Calculated properties

Formula & System & Functional & Remark & net GPC (Ir, 400 °C) [atoms/nm²] \\
\hline
thermal ALD of Ir on Ir(211) from Ir(EtCp)(chd), then NH3 & doses: 10 Pa for 2 s then 100 Pa for 10 s, with 5 s purges, chd: 1,3-cyclohexadiene & a mean-field microkinetic model on RPBE//rev-vdW-DF2 (worse than guessing on published processes) & this model missed its lab check; every site acts as a step edge in the model; the precursor already loosens a ligand as it lands; the model has no sink for the precursor's carbon, so any that stays limits growth; unlimited, CVD-like growth from an endless supply of gas, with solid C favoured & 120 \\